DFT results

crystal	system	method	remark	result
clean (111) surface of copper	surface Cu atom (bonded to H and 9 Cu; level with the adsorbate-free surface's top heavy atom; one of 6 alike) beside the adsorbed product of the step SiH2* → SiH* + H* (earlier: SiH4 dissociates at its bond to H, then the fragment gives H to the face), adsorbed at an areal density of 1.14/nm²	r2SCAN ΔSCF on r2SCAN+rVV10 geometries	its lab check passed, but had no case like this; the product may have lower forms	EB(Cu 2p3/2) (EF = 0, calibrated to one experimental line) 932.67 eV; ΔBE(Cu 2p3/2) vs. the substrate peak -0.14 eV; Cu 2p3/2 initial-state shift vs. the substrate line -0.17 eV; core-hole screening contribution to the Cu 2p3/2 BE shift relative to the substrate signal 0.03 eV
bare Cu2O(111)	surface Cu atom (bonded to H and O; 0.9 Å below the adsorbate-free surface's top heavy atom) beside reacted SiH2(NEt2)2 (split into C8H21N2Si (on Cu and O) and H (on Cu)), coverage 0.81 per nm²	HSE06 ΔSCF on r2SCAN+rVV10 geometries	its lab check passed, but had no case like this; another termination may be more stable; the surface is metastable, as it has a lower form; includes a rearrangement of the slab; its calibration, in a metal, may not carry over; other products may be lower; less sure for a transition metal in a compound	Cu 2p3/2 core ionization energy (relative to the vacuum level of the surface with no adsorbate, calibrated using one experimental peak) 938.02 eV